Calculated properties

With DFT (r2SCAN), we obtain for Ni12GaAs3 (space group #123) a width of hyperbolic range of 0.00 eV and a mean interband ε2 from 800 to 2500 nm of 48.